{"formula": "TaRu3Al2", "sg": "P4/mmm", "xc": "PBEsol", "density of states within about 0.2 eV of the Fermi level [states/eV per atom]": 0.372, "shear modulus (Hill average) [GPa]": 123.8, "Young's modulus (Hill average) [GPa]": 316.3, "elastic constant C11 [GPa]": 429.7, "elastic constant C12 [GPa]": 142.7, "elastic constant C13 [GPa]": 145.0}
{"formula": "Ag5Cu4", "sg": "I4/mmm, tetragonal", "xc": "r²SCAN", "density of states within about 0.2 eV of the Fermi level [states/eV per atom]": 0.296}